DFT results

orthorhombic BaTa2O6 (100) (Pbam), 9.1 Å thin film by PBEsol → average nearest-neighbour interatomic distance 1.998 Å, distance between the top and bottom atomic planes of the slab 8.356 Å, smallest interatomic separation 1.826 Å
trigonal AuCuSn2 (10-10) (P-3m1), 11.2 Å thin film by PBE → average nearest-neighbour interatomic distance 2.693 Å, distance between the top and bottom atomic planes of the slab 9.563 Å, smallest interatomic separation 2.667 Å
orthorhombic TiNbSi4 (110) (F222), 6.2 Å thin film by PBEsol → average nearest-neighbour interatomic distance 2.439 Å, distance between the top and bottom atomic planes of the slab 5.551 Å, smallest interatomic separation 2.367 Å
IrCo, (001) film, about 9 Å thick ({311} on the underlying cubic axes), with Pt for the outermost Ir by PBEsol → average nearest-neighbour interatomic distance 2.532 Å, thickness t measured between outermost atomic centres 7.492 Å, minimum distance d_min from a substitution site to any atom in the rest of the slab 2.513 Å
hexagonal Hg (11-20) (P63/mmc), 6.5 Å thin film by PBEsol → average nearest-neighbour interatomic distance 3.055 Å, distance between the top and bottom atomic planes of the slab 4.525 Å, smallest interatomic separation 3.055 Å
orthorhombic PdSi (010), 5.2 Å thin film by PBEsol → average nearest-neighbour interatomic distance 2.385 Å, distance between the top and bottom atomic planes of the slab 3.159 Å, smallest interatomic separation 2.381 Å
cubic Ru2FeSn (110) (Fm-3m), 4.3 Å thin film by PBEsol → average nearest-neighbour interatomic distance 2.514 Å, distance between the top and bottom atomic planes of the slab 2.936 Å, smallest interatomic separation 2.438 Å
BaCr2As2 (I4/mmm), (101) surface, 3.8 Å film by PBEsol (remark: not the ground state) → average nearest-neighbour interatomic distance 2.580 Å, distance between the top and bottom atomic planes of the slab 2.531 Å, smallest interatomic separation 2.419 Å
TiNiCu (I4mm), (110) surface, 8.9 Å film by PBE → average nearest-neighbour interatomic distance 2.465 Å, distance between the top and bottom atomic planes of the slab 6.694 Å, smallest interatomic separation 2.384 Å
AgCd, (11-20) surface slab, thickness of about 8 Å, with substitution of the outermost Ag by Au by PBEsol → average nearest-neighbour interatomic distance 2.813 Å, thickness t measured between outermost atomic centres 6.251 Å, minimum distance d_min from a substitution site to any atom in the rest of the slab 2.797 Å
tetragonal TiV4Si3 (101) (I4/mcm), 10.6 Å thin film by PBE → average nearest-neighbour interatomic distance 2.463 Å, distance between the top and bottom atomic planes of the slab 9.034 Å, smallest interatomic separation 2.398 Å
rhombohedral CdInAlO4 (11-20) (R3m), 6.6 Å thin film by PBEsol → average nearest-neighbour interatomic distance 1.963 Å, distance between the top and bottom atomic planes of the slab 5.679 Å, smallest interatomic separation 1.781 Å